According to r2SCAN, α-anhydrous cadmium sulfate (under an applied pressure of 8 GPa) has a G_Hill of 36.18 GPa, an aggregate Young's modulus Y (VRH) of 98.67 GPa, an isotropic Poisson ratio (VRH) of 0.364, a longitudinal sound velocity v_l (polycrystalline) of 5.737 km s⁻¹ and a transverse acoustic velocity v_T in polycrystalline form of 2.655 km s⁻¹.

According to r2SCAN, Cu3NbSe3Te in R3m has an a of 8.188 Å, a c lattice constant of 9.766 Å, a mass per unit volume of 5.693 g cm⁻³ and a mean nearest-neighbour (NN) spacing of 2.464 Å.